Calculated properties

* Mg2CdHgTe4 [Pm, #6], neutral vacant magnesium site (Va_Mg) (site 2 of 2), periodic cell with 32 atoms: LDA (remark: doubtful: the moment doesn't fit the electron count, so bands are partly filled on this k-mesh) total magnetization of the cell 0.653 μ_B, largest single-site spin moment (m_max) 0.108 μ_B
* LiBaGaF6 [P312, #149], neutral hydrogen at an interstitial site (H_i), periodic cell with 27 atoms: PBE total magnetization of the cell 1 μ_B
* ScB3O6 [C2, #5], lead replacing scandium (Pb_Sc), 1 out of 4: r2SCAN total magnetization of the cell 1 μ_B, largest single-site spin moment (m_max) 0.152 μ_B
* GaIn3PAs3 [Amm2, #38], neutral interstitial arsenic (As_i), periodic cell with 32 atoms: PBE (remark: doubtful) total magnetization of the cell 0.258 μ_B, largest single-site spin moment (m_max) 0.054 μ_B
* GaBP2 [P3m1, #156], neutral vacant boron site (Va_B), periodic cell with 36 atoms: LDA (remark: doubtful) total magnetization of the cell 0.001 μ_B, largest single-site spin moment (m_max) 0.000 μ_B
* Sr2NiMoO6 [I4/m], In substituting for Ni, 1 in 4: rev-vdW-DF2 total magnetization of the cell 5.001 μ_B, largest single-site spin moment (m_max) 1.436 μ_B
* ordered Ga0.5Al1.5O3 [R3, #146], mercury replacing aluminum (Hg_Al) (site 3 of 3), 1 out of 12: PBEsol total magnetization of the cell 1 μ_B, largest single-site spin moment (m_max) 0.163 μ_B
* antifluorite sodium telluride, neutral lithium at an interstitial site (Li_i), periodic cell with 24 atoms: PBEsol (remark: doubtful) total magnetization of the cell 0.185 μ_B, largest single-site spin moment (m_max) 0.008 μ_B
* ordered Ge0.5Si2.5N4 [I-4, #82], neutral vacant nitrogen site (Va_N) (next to 3 Si), periodic cell with 28 atoms: LDA (remark: doubtful) total magnetization of the cell 0.333 μ_B, largest single-site spin moment (m_max) 0.065 μ_B
* 3C-silicon carbide, phosphorus replacing carbon (P_C), 1 out of 16: LDA (remark: doubtful) total magnetization of the cell 0.000 μ_B, largest single-site spin moment (m_max) 0.000 μ_B
* ordered Mg0.5Zn0.5Se [R-3m, #166], neutral vacant zinc site (Va_Zn), periodic cell with 28 atoms: mBJ (remark: doubtful: the moment doesn't fit the electron count, so bands are partly filled on this k-mesh) total magnetization of the cell 1.575 μ_B, largest single-site spin moment (m_max) 0.112 μ_B
* ordered In0.5Ga0.5Te [P-6m2, #187], iron replacing gallium (Fe_Ga), 1 out of 8: LDA (remark: doubtful: the moment doesn't fit the electron count, so bands are partly filled on this k-mesh) total magnetization of the cell 3.397 μ_B, largest single-site spin moment (m_max) 3.226 μ_B